## InGaZnO4 (amorphous, quench rate = 3 K/ps), O atom (bonded to 1 In, 1 Ga and 1 Zn; to 1 In and 1 Ga without the defect; 2.62 Å from the defect) at an O vacancy holding two H (charge 0; as two H on metals; the missing O was bonded to 2 In, 1 Ga and 1 Zn; nearest metals Ga at 1.7 Å, Zn at 2.0 Å, In at 2.2 Å, In at 2.6 Å and Zn at 3.3 Å)
r²SCAN results
remark: such values missed their lab check; a learned potential made the glass
¹⁷O quadrupole coupling C_Q (eQV_zz/h): 4.01 MHz
quadrupole asymmetry parameter η: 0.82